First-principles data

r²SCAN run on monoclinic Ni₂Pt₂Rh₅ [#12] finished: EFG asymmetry parameter η at the Ni site = 0.00, main component Vzz of the EFG tensor at Pt = -2.38 ×10²¹ V/m², EFG asymmetry parameter η at the Pt site = 0.29
r2SCAN+rVV10 run on tetragonal Ba₂BiNPt [#123] finished: daylight transmittance of a 10 nm film = 43 %
r2SCAN+rVV10 run on monoclinic Ba₈Ir₂Rh [#12] finished: main component Vzz of the EFG tensor at Ir = 8.13 ×10²¹ V/m², EFG asymmetry parameter η at the Ir site = 0.84, magnitude of CQ(Ir) = 160 MHz, max. NQR freq. (Ir) = 89.1 MHz
r²SCAN run on amorphous Al₂O₃ deposited on WSe₂ monolayer (remark: a learned potential made the glass; this method failed its lab check) finished: gate dielectric density = 3.015 g/cm³, ε_inf (insulator) = 2.713
r2SCAN+rVV10 run on pyrochlore Bi₂Ir₂O₇(100)/tetragonal NiSi₃P₄(100) interface finished: interface dipole (ID) = -0.69 eV
r²SCAN run on tetragonal AlFe₄Ir₂Si [#115] finished: main component Vzz of the EFG tensor at Ir = -2.30 ×10²¹ V/m², EFG asymmetry parameter η at the Ir site = 0.70, magnitude of CQ(Ir) = 45.4 MHz, max. NQR freq. (Ir) = 24.5 MHz
HSE06+SOC run on Ca2Ge [Pnma], electrons finished: largest ratio of power factor to scattering time at 600 K with a thermopower of at least 100 μV/K in magnitude = 29 ×10¹⁰ W/(m K² s)
r2SCAN+SOC run on tetragonal NiPPd₅ [#123] finished: Ni orbital moment for magnetization along the b axis = 0.084 Bohr magnetons, Ni orbital magnetic moment (spin quantization axis along c) = 0.086 Bohr magnetons
r2SCAN+rVV10 run on monoclinic AgHgI₃ [#12] finished: main component Vzz of the EFG tensor at Hg = -4.11 ×10²¹ V/m², EFG asymmetry parameter η at the Hg site = 0.26, magnitude of CQ(Hg) = 38.4 MHz, max. NQR freq. (Hg) = 19.4 MHz
r2SCAN+rVV10 run on monoclinic Ba₄Rh [#10] finished: cohesive energy per atom = 3.12 eV per atom, N(EF) = 0.77 per eV per atom, γ_band = 9.05 mJ/(mol K²), ρ_calc = 4.31 g/cm³
r2SCAN+rVV10 shifted to the HSE06 gap run on triclinic C₃₀H₁₆CuN₆O₂ [#2] finished: E_onset (direct absorption, α = 10/μm) = 0.91 eV
HSE06+SOC run on orthorhombic BaMgP₂Sr [#36] finished: c-axis Seebeck coefficient αc (undoped, T = 900 K) = 61 μV/K